Calculated properties

Calculations on a (1 0 0)-oriented surface of orthorhombic Ca2PtO4 in Pbam, No. 55 (5.7 Å film) with SCAN+rVV10 yield an ionization energy of 4.1 eV.
Calculations on a (0 1 0)-oriented surface of monoclinic PbCd2Se3 in C2/c, No. 15 (12.3 Å film) with TM yield an ionization energy of 4.8 eV.